First-principles data

r2SCAN run on Al2TeO6 [P321] finished: E_form = -2.31 eV atom⁻¹
r2SCAN run on SrLa2PtO6 [#14] finished: E_form = -2.68 eV atom⁻¹
r2SCAN run on CeUZn2Sb2O2 [#99] finished: E_form = -1.72 eV atom⁻¹
r2SCAN+U run on CrTi3Sb2(PO4)6 [#1] finished: E_form = -2.49 eV atom⁻¹
r2SCAN run on 3R-CaSi2 finished: E_form = -0.43 eV atom⁻¹; vs measured: CaSi2 (C12, R-3m): formation enthalpy = -151 kJ/mol (298 K)
r2SCAN run on TaVW2 [#216] finished: E_form = -0.07 eV atom⁻¹
r2SCAN run on Ca2Co2Ni15 [#166] finished: E_form = -0.03 eV atom⁻¹
r2SCAN run on SrI2·2H2O [#15] finished: E_form = -1.38 eV atom⁻¹; vs measured: SrI2(H2O)2 (phase not stated): formation enthalpy = -1182.4 kJ/mol, or -1.3616 eV/atom
r2SCAN run on ZrTi2Sb3 [#26] finished: E_form = -0.59 eV atom⁻¹
r2SCAN run on Sc3NiAl3Sn2 [#189] finished: E_form = -0.62 eV atom⁻¹
r2SCAN run on Y4SiSe2S [#10] finished: E_form = -1.88 eV atom⁻¹
r2SCAN run on PtAl6Ge2 [#189] finished: E_form = -0.24 eV atom⁻¹
r2SCAN run on Hf2Ni12Si7 [#147] finished: E_form = -0.63 eV atom⁻¹
r2SCAN run on PtSiS [#61] finished: E_form = -0.82 eV atom⁻¹
r2SCAN run on YbB2O4Cl [#2] finished: E_form = -2.72 eV atom⁻¹
r2SCAN run on ScPd4Au5 [#2] finished: E_form = -0.41 eV atom⁻¹